Ru (space group P63/mmc), interstitial C paired with Mn substituting for Ru, supercell, N_sites = 96 by RPBE on rescaled r2SCAN geometries (remark: not checked against measurements; the functionals find different magnetic states; only an order of magnitude, with no vibrational entropy) => base-10 logarithm of the mass-action constant for pair formation at 100 °C (dilute solution, concentrations per host atom) 5.0, base-10 logarithm of the mass-action constant for pair formation at 400 °C (dilute solution, concentrations per host atom) 3.1
Mo (space group Im-3m), Ta-N pair (Ta on Mo's site and interstitial N), 108-site supercell by PBEsol on rescaled r2SCAN geometries (remark: not checked against measurements; only an order of magnitude, with no vibrational entropy) => base-10 logarithm of the mass-action constant for pair formation at 100 °C (dilute solution, concentrations per host atom) 3.8, base-10 logarithm of the mass-action constant for pair formation at 400 °C (dilute solution, concentrations per host atom) 2.4